[transition-state theory with Eckart tunneling on ωB97M-V//ωB97X-D3(BJ)] gas-phase reaction HfCpCl3 + cyclo[OSiH2OSiH2OSiH2] → Hf(OSiH2OSiH2OSiH2Cl)CpCl2, second reactant: a molecular model of a siloxane ring of three Si; surface modeled: silica (remark: not checked against measurements): log10 per-collision reaction probability (HPL, 100 °C) = -14.2, log10 per-collision reaction probability (HPL, 200 °C) = -12.6, log10 per-collision reaction probability (HPL, 300 °C) = -11.6, log10 per-collision reaction probability (HPL, 400 °C) = -10.8
[PBE0-D3(BJ) on r²SCAN+rVV10 geometries] hydrogenated amorphous silicon, with 10% H (modelled as H12Si108), reaction Si-H + HF → Si-F + H2 of one molecule with one Si-H bond, at one 1.49 Å bond picked as typical, with the attacked Si bonded to 2 H and 2 Si, and the leaving H to 1 Si (remark: barely checked against measurements; a learned potential made the glass; probably about 0.2 eV too low, to judge by coupled cluster on molecules): Ea (from the molecule's lowest state next to the bond) = 1.08 eV
[PBEsol on r²SCAN geometries] aluminium nitride in No. 186, 1/3[-12-10](10-10) slip, glide-plane interlayer distance 1.78 Å, biaxially compressed by 2% parallel to the slip plane (remark: not checked against measurements): unstable stacking fault energy γ_usf with relaxation only normal to the slip plane = 2161 mJ/m²
[r²SCAN on r²SCAN+rVV10 geometries] hydroxylated (-111) face of monoclinic-phase HfO2 bearing 2.3 terminal and 2.3 bridging OH groups per square nanometer, surface Hf atom (bonded to 6 O, and to F of the adsorbate; 1.9 Å below the adsorbate-free surface's top heavy atom) beside intact adsorbed hexafluoroacetylacetone (enol), 0.76 nm⁻² coverage (remark: at best metastable, as a reacted form is lower; a bond of the surface opens): Hf Bader charge (ground state) = 2.65 e, net Bader charge of the core-ionized hafnium atom, core-hole charge included = 2.79 e